Calculated properties

With band alignment in G0W0 (on r2SCAN's bands), we obtain for BeCN2 (100) [I-4m2] a G0W0 ionization potential of the most stable surface of 7.82 eV and a one-shot GW electron affinity at the most stable facet of 1.28 eV. With r2SCAN+U, we obtain for 9R-BaMnO3 [R-3m] an O vacancy formation energy E_vac at the surface of 2.17 eV.